## RhLi [P6̄m2]
r²SCAN+rVV10 results
heat of formation: -0.13 eV/atom

## KAs₂Te [P2₁/m]
r²SCANh results
calculated smallest direct gap: 1.73 eV
calculated band gap with SOC: 1.56 eV
calculated density: 4.00 g/cm3

## NaCrOF2 [C2/c]
HSE06 hybrid DFT results
calculated smallest direct gap: 2.95 eV

## antiperovskite AlLu₃C
r2SCAN meta-GGA results
calculated density: 8.92 g/cm3
decomposition energy (negative if stable): -109 meV per atom
cohesive energy: 5.42 eV/atom
total DOS at the Fermi energy: 0.09 per eV per atom

## ZrLa₂BaO₆ [R3̄]
r2SCAN meta-GGA results
heat of formation: -3.48 eV/atom

## TaAlMg₂O₆ [R3]
r2SCAN meta-GGA results
calculated density: 5.74 g/cm3
decomposition energy (negative if stable): 34 meV per atom
cohesive energy: 6.33 eV/atom

## Ni₄As₃P₅ [R3]
DFT (PBEsol) results
average volume per atom: 14.0 A^3/atom

## ZnBaAsF [P4/nmm]
r2SCAN meta-GGA results
heat of formation: -2.12 eV/atom

## CrMnO₃ [Cc]
r²SCAN+U results
average volume per atom: 10.0 A^3/atom

## HfTl₂F₆ [Fm3̄m]
r2SCAN meta-GGA results
heat of formation: -3.11 eV/atom

## CuK₃O₄ [Immm]
r2SCAN meta-GGA results
average volume per atom: 17.1 A^3/atom

## CaCuO2 [Cmcm]
DFT (PBEsol) results
average volume per atom: 12.3 A^3/atom

## ScSr₂BaSe₄Cl [I4/mcm]
DFT (PBE) results
calculated density: 4.47 g/cm3
decomposition energy (negative if stable): 79 meV per atom
cohesive energy: 4.35 eV/atom

## Sc₂H [P6̄m2]
DFT (PBE) results
magnetization M: 0.00 μB per atom

## Mo₅Te₇Se₃ [R3m]
HSE06 hybrid DFT results
calculated band gap Eg: 0.23 eV

## FeLi₂O₃ [Cmc2₁]
r2SCAN meta-GGA results
average volume per atom: 10.4 A^3/atom

## matlockite-type BaIF [P4/nmm]
HSE06+D3 results
calculated smallest direct gap: 4.81 eV
calculated density: 5.67 g/cm3
decomposition energy (negative if stable): -66 meV per atom
measured: BaIF (P4/nmm): density = 5.45 g/cm³ (Eu-doped)

## MnNiZnF₆ [P4₂nm]
r²SCAN+U results
magnetization M: 0.33 μB per atom

## HgK₂Br₄ [P2₁]
r²SCAN+rVV10 results
modulus of rigidity: 6 GPa
modulus of elasticity in tension: 16 GPa

## CuKO [I4/mmm]
r2SCAN meta-GGA results
O p character of the valence band edge: 46 %
Cu d-orbital contribution to the top of the valence band: 50 %

## Nb2Mo2Fe3 [P6/mmm]
DFT (PBE) results
magnetization M: 0.00 μB per atom

## NiCoZr₄ [I422]
r2SCAN meta-GGA results
heat of formation: -0.23 eV/atom

## BeHF [P3₂]
r²SCAN+rVV10 results
heat of formation: -1.75 eV/atom

## Sn₂NiEu [Cmcm]
r2SCAN meta-GGA results
average volume per atom: 22.7 A^3/atom

## CoTlS₂ [R3̄m]
r²SCAN+rVV10 results
magnetization M: 0.00 μB per atom

## MnCaC [P4₂/mmc]
DFT (PBE) results
heat of formation: 0.22 eV/atom

## CuLuO₂ [P6₃/mmc]
DFT (PBE) results
calculated density: 7.54 g/cm3
decomposition energy (negative if stable): 10 meV per atom
cohesive energy: 5.82 eV/atom

## RbIBr₂ [Pnma]
G0W0 with spin-orbit coupling results
calculated band gap Eg: 3.92 eV

## TiAl3-type Ga₃Ta
DFT (PBE) results
heat of formation: -0.16 eV/atom

## NiK₂P₂ [Cmcm]
HSE06 hybrid DFT results
calculated smallest direct gap: 1.87 eV

## NbScGe [I4/mmm]
r2SCAN meta-GGA results
average volume per atom: 18.9 A^3/atom

## TiBa₂O₄ [Ama2]
HSE06 hybrid DFT results
calculated band gap Eg: 5.18 eV